{"compound": "Mo", "space_group": "Im-3m", "system": "step edge parallel to [01-1] (vicinal tilt toward (111)) between (211) terraces, average over 8-fold coordinated Mo atoms (neighbors within 3.25 Å) on the stepped (855) surface with 11.7 Å wide terraces and unreconstructed single-layer steps", "method": "GGA-PBEsol", "outward relaxation perpendicular to the vicinal surface relative to the bulk-terminated position [Å]": -0.18, "average bond length change relative to bulk [%]": -3.1, "occupied d-band center relative to the Fermi level [eV]": -2.22}
{"compound": "TiN (titanium nitride)", "space_group": "Fm-3m", "system": "(211)-oriented surface, 15.5 Å thick slab, relaxed (1×1) surface cell, cleaved between planes 0.86 Å apart, both surfaces terminated by Ti and N, Ti atom 0.04 Å below the topmost atom", "method": "r²SCAN", "remark": "r2SCAN probably overstates the clean faces' magnetism", "outward displacement from the ideal bulk position [Å]": -0.22, "magnitude of the lateral shift from the unrelaxed bulk position [Å]": 0.03, "q_Bader [e]": 1.30, "shortest Ti-N interatomic distance [Å]": 1.945, "site-resolved magnetic moment [Bohr magnetons]": 0.38}
{"compound": "CoSi2 (cobalt silicide)", "system": "open ledge with line direction [11-2] on the (111)-oriented surface, fluorite structure, unreconstructed, terrace ending in a whole Si-Co-Si layer, one layer high, from the vicinal (375) surface with terraces 9.4 Å wide, second lowest-energy edge termination in PBEsol at midway chemical potentials, whose least coordinated atom is Si with 5 neighbours, stoichiometric, for the Co atom with 5 neighbours within 2.76 Å", "method": "GGA-PBEsol", "outward relaxation perpendicular to the vicinal surface relative to the bulk-terminated position [Å]": -0.06, "average bond length change relative to bulk [%]": -1.7, "occupied d-band center relative to the Fermi level [eV]": -1.82}
{"compound": "Al", "space_group": "Fm-3m", "system": "step along [010] on the (100) surface, unreconstructed, one layer high, from the vicinal (301) surface with terraces 6.0 Å wide, for the Al atom with 11 neighbours within 3.41 Å", "method": "GGA-PBEsol", "outward relaxation perpendicular to the vicinal surface relative to the bulk-terminated position [Å]": -0.03, "average bond length change relative to bulk [%]": -0.3}
{"compound": "Al-Sc compound Al3Sc", "system": "open ledge with line direction [11-2] on the (111)-oriented surface, L12 structure, unreconstructed, one layer high, from the vicinal (243) surface with terraces 8.6 Å wide, lowest-energy edge termination in PBEsol at midway chemical potentials, whose least coordinated atom is Sc with 6 neighbours, with 0.33 more Sc atoms per period than the crystal and its terraces would have, mean over the Sc atoms with 9 neighbours within 3.46 Å", "method": "GGA-PBEsol", "outward relaxation perpendicular to the vicinal surface relative to the bulk-terminated position [Å]": -0.02, "average bond length change relative to bulk [%]": -0.7, "occupied d-band center relative to the Fermi level [eV]": -1.46}
{"compound": "Ru-Al compound RuAl", "space_group": "Pm-3m", "system": "(210)-oriented surface, slab thickness 16.0 Å, surface cell 1×1, ions relaxed, plane spacing d = 0.67 Å at the cut, as-cut terminations Ru and Al, Ru side, Ru atom at depth 2.49 Å (outermost atom at 0)", "method": "r²SCAN", "remark": "r2SCAN probably overstates the clean faces' magnetism", "outward displacement from the ideal bulk position [Å]": 0.01, "magnitude of the lateral shift from the unrelaxed bulk position [Å]": 0.04, "q_Bader [e]": -2.12, "shortest Ru-Al interatomic distance [Å]": 2.531, "site-resolved magnetic moment [Bohr magnetons]": 0.08}
{"compound": "Cu", "space_group": "Fm-3m", "system": "single B-step kink (close-packed step, triangular microfacet) on (111), averaged over copper atoms having 7 neighbors within a 3.03 Å radius, from high-index (17 19 9) without reconstruction, 11.4 Å between kinks, terraces of width 7.3 Å", "method": "GGA-PBEsol", "outward relaxation perpendicular to the vicinal surface relative to the bulk-terminated position [Å]": -0.12, "average bond length change relative to bulk [%]": -1.9, "occupied d-band center relative to the Fermi level [eV]": -2.43}